Simulation summary

RPBE//rev-vdW-DF2 gives the reaction Co(acac)2* → Co(CH3C(O)CHC(CH2)O)(acac)* + H* on Si-terminated CoSi2(111) precovered with 2.7 N(CH3)2 per nm² (1.49 nm² cell, acac: acetylacetonate) (remark: the reactant is unbound in this method, so this means little) a barrier height from the adsorbed reactant to the transition state of 1.07 eV. RPBE//rev-vdW-DF2 gives the surface reaction CH₃CH(CH₃)OH_ads → CH₃CH(CH₃)O_ads + H_ads on Mo(110) with 3.6 × 10¹⁴ cm⁻² of preadsorbed PF₃ (lateral cell area: 1.12 nm²) a barrier height from the adsorbed reactant to the transition state of 0.63 eV and a difference in gas-referenced transition-state energy between the covered and clean surfaces (covered − clean) of 0.19 eV. r²SCAN+rVV10//rev-vdW-DF2 predicts that the reaction Hf(cyclo[C(CH2)CHCHCHCH])(CH3O)(MeCp)(CH3)* → Hf(CH3O)(MeCp)(CH3)* + cyclo[C(CH2)CHCHCHCH]* on Si-terminated HfSi(210) (axes b < c < a) (remark: the same calculation in rev-vdW-DF2 missed its lab check; an adsorbate's ring lies on the surface, and has nearly left its metal) has a barrier height from the adsorbed reactant to the transition state of 0.52 eV. optB88-vdW//rev-vdW-DF2 predicts that Al(CH₃)₂Cl(a) → Al(CH₃)₂(a) + Cl(a) on Al-terminated RuAl(100) predosed to a coverage of 16.7 O atoms/nm² (lateral cell area: 1.07 nm²) (remark: the same calculation in rev-vdW-DF2 missed its lab check on clean surfaces' barriers; the surface itself rearranges; the layer rearranges into a lower form than its reference; it may split as it lands; the layer has a lower arrangement that the search missed; counts from the reactant's rearranged layer) has a barrier height from the adsorbed reactant to the transition state of 0.23 eV. RPBE//rev-vdW-DF2 gives the reaction Al(EtCp)(CH3)* → Al(CH3)* + (EtCp)* on Al-terminated NiAl(100) (remark: an adsorbate's ring lies on the surface, and has nearly left its metal) a barrier height from the adsorbed reactant to the transition state of 0.29 eV. RPBE//rev-vdW-DF2 predicts that the surface reaction Hf(NH₂)(HI)I₃_ads → Hf(NH₂)I₃_ads + HI_ads at the Hf/N-terminated (100) surface of HfN (remark: freeing the products takes more than this barrier; only an estimate, as no saddle converged; a reactant or product has no intact minimum; the top lies below the separated reactants or products) has a barrier height from the adsorbed reactant to the transition state of -0.04 eV. r²SCAN+rVV10//rev-vdW-DF2 gives the reaction hfac* → CF3C(O)CC(CF3)O* + H* on Al/Cu-terminated η2-CuAl(001) (axes b < c < a) (hfac: hexafluoroacetylacetonate) (remark: the same calculation in rev-vdW-DF2 missed its lab check; a much lower path may exist) a barrier height from the adsorbed reactant to the transition state of 1.81 eV. rev-vdW-DF2 gives the reaction (CH3)2NNH2* → N(CH3)2* + NH2* on Ir(111) precovered with 1.9 (MeCp) per nm² (lateral cell area: 1.61 nm²) (remark: this method missed its lab check on clean surfaces' barriers) a barrier height from the adsorbed reactant to the transition state of 0.26 eV. optB88-vdW//rev-vdW-DF2 gives the surface reaction Rh(CH₂CHCH₂)(CO)₂_ads → Rh(CH₂CHCH)(CO)₂_ads + H_ads on Rh(111) with 6.0 × 10¹⁴ cm⁻² of preadsorbed NH (lateral cell area: 1.01 nm²) (remark: the same calculation in rev-vdW-DF2 missed its lab check on clean surfaces' barriers; the layer rearranges into a higher form than its reference, and a lower one may exist) a barrier height from the adsorbed reactant to the transition state of 1.00 eV, a transition-state energy relative to the gas-phase reactant of -1.39 eV and a difference in gas-referenced transition-state energy between the covered and clean surfaces (covered − clean) of 0.97 eV. r²SCAN+rVV10//rev-vdW-DF2 predicts that the reaction CH3* → CH2* + H* on Si-terminated NiSi2(111) precovered with 3.5 CH3 per nm² (lateral cell area: 1.15 nm²) (remark: the same calculation in rev-vdW-DF2 missed its lab check on clean surfaces' barriers) has a barrier height from the adsorbed reactant to the transition state of 1.67 eV, a transition-state energy relative to the separately adsorbed products of 0.80 eV and a difference in gas-referenced transition-state energy between the covered and clean surfaces (covered − clean) of -0.08 eV. optB88-vdW//rev-vdW-DF2 predicts that the AlCl–Br bond-breaking step AlBrCl* → AlCl* + Br* on Al-terminated D023-ZrAl₃(110) (remark: the same calculation in rev-vdW-DF2 missed its lab check) has a barrier height from the adsorbed reactant to the transition state of 0.21 eV. rev-vdW-DF2 predicts that the reaction Ni(CH2CHCH2)2* → Ni(CH2CHCH2)* + CH2CHCH2* on Ni-terminated δ-Ni2Si(100) (axes b < a < c) precovered with 7.6 H per nm² (lateral cell area: 1.05 nm²) (remark: this method missed its lab check on clean surfaces' barriers) has a barrier height from the adsorbed reactant to the transition state of 0.04 eV and a transition-state energy relative to the gas-phase reactant of -2.33 eV. rev-vdW-DF2 gives the surface reaction CH₃OH_ads → CH₃_ads + OH_ads at the Si/Ti-terminated (0001) surface of Ti₅Si₃ (remark: this method missed its lab check; the program warned about an electronic state) a barrier height from the adsorbed reactant to the transition state of 0.70 eV and a transition-state energy relative to the gas-phase reactant of -0.38 eV. r²SCAN+rVV10//rev-vdW-DF2 gives the reaction Ni(dmap)2* → Ni(CH3N(CH3)CH2C(CH3)O)(dmap)* + H* on Ni/Si-terminated NiSi(111) precovered with 2.6 N(CH3)2 per nm² (1.54 nm² cell, dmap: 1-dimethylamino-2-propoxide) (remark: the same calculation in rev-vdW-DF2 missed its lab check on clean surfaces' barriers; the layer rearranges into a higher form than its reference, and a lower one may exist; a lower path, on which other bonds change too, may exist) a barrier height from the adsorbed reactant to the transition state of 2.05 eV. optB88-vdW//rev-vdW-DF2 predicts that the decomposition of surface-bound SiH₂F₂ to surface-bound SiHF₂ and H on Si-terminated ZrSi₂(021) (c < a < b) (remark: the same calculation in rev-vdW-DF2 missed its lab check; DFT didn't follow the whole path) has a barrier height from the adsorbed reactant to the transition state of 0.25 eV and a transition-state energy relative to the gas-phase reactant of -0.11 eV. r²SCAN+rVV10//rev-vdW-DF2 predicts that the dissociation of adsorbed HI into adsorbed H and I on Ru(0001) with 9.8 preadsorbed CO per nm² (lateral cell area: 1.02 nm²) (remark: the same calculation in rev-vdW-DF2 missed its lab check on clean surfaces' barriers; the saddle is mainly another motion than the bond's breaking) has a barrier height from the adsorbed reactant to the transition state of 0.05 eV and a transition-state energy relative to the separately adsorbed products of 1.87 eV. optB88-vdW//rev-vdW-DF2 gives the reaction AlH3(N(CH3)3)* → AlH2(N(CH3)3)* + H* on Al/Ir-terminated IrAl(110) precovered with 6.8 Cl per nm² (lateral cell area: 1.02 nm²) (remark: the same calculation in rev-vdW-DF2 missed its lab check on clean surfaces' barriers; it may split as it lands; the saddle has no imaginary mode on a rigid slab) a barrier height from the adsorbed reactant to the transition state of 0.08 eV. r²SCAN+rVV10//rev-vdW-DF2 predicts that CH₃CH₂CHC* → CH₃CHCHC* + H* on the Mo/Si-terminated (110) surface of tetragonal MoSi₂ (remark: the same calculation in rev-vdW-DF2 missed its lab check) has a barrier height from the adsorbed reactant to the transition state of 0.57 eV. RPBE//rev-vdW-DF2 predicts that the reaction Cu(hfac)(vtms)* → Cu(CF3C(O)CC(CF3)O)(vtms)* + H* on Al-terminated θ-CuAl2(001) precovered with 13.7 H per nm² (1.83 nm² cell, hfac: hexafluoroacetylacetonate, vtms: vinyltrimethylsilane, SiC5H12) (remark: the surface itself rearranges; the layer rearranges into a higher form than its reference, and a lower one may exist; it may split as it lands; the barrier may be far too high, as the path may not begin at the reactant's lowest pose; may include a further rebuilding of the surface) has a barrier height from the adsorbed reactant to the transition state of 3.48 eV. rev-vdW-DF2 predicts that *SiCl₂I → *SiClI + *Cl on Mo₅Si₃(110) (Si-terminated) (remark: this method missed its lab check; further bonds break past the saddle) has a barrier height from the adsorbed reactant to the transition state of 0.14 eV. RPBE//rev-vdW-DF2 gives the splitting of surface-bound CoH(PF₃)₄ into surface-bound Co(PF₃)₄ and H on the Co/Si-terminated (100) face of CoSi already carrying 5.1 CH₃ adsorbates per square nanometer (lateral cell area: 1.56 nm²) (remark: it may split as it lands; the barrier may be too high, as the path starts above the reactants' lowest state; the reactant is unbound in this method, so this means little) a barrier height from the adsorbed reactant to the transition state of 1.81 eV. RPBE//rev-vdW-DF2 predicts that the splitting of adsorbed cod into adsorbed cyclo[CH₂CH₂CHCHCH₂CHCHCH] and adsorbed H on Pt(111) (cod: 1,5-cyclooctadiene) has a barrier height from the adsorbed reactant to the transition state of 0.73 eV and a transition-state energy relative to the gas-phase reactant of 0.56 eV. optB88-vdW//rev-vdW-DF2 predicts that *COOH → *CO₂ + *H on Ni₂Al₃(101̄1) (Al-terminated) (remark: the same calculation in rev-vdW-DF2 missed its lab check) has a barrier height from the adsorbed reactant to the transition state of 0.96 eV. rev-vdW-DF2 predicts that the reaction AlH(CH3)2* → Al(CH3)2* + H* on Al/Co-terminated CoAl(110) precovered with 6.6 CO per nm² (0.91 nm² cell) (remark: this method missed its lab check on clean surfaces' barriers; only an estimate, as no saddle converged) has a barrier height from the adsorbed reactant to the transition state of 0.16 eV, a transition-state energy relative to the separately adsorbed products of 0.53 eV, a transition-state energy relative to the gas-phase reactant of -1.81 eV and a difference in gas-referenced transition-state energy between the covered and clean surfaces (covered − clean) of 0.72 eV.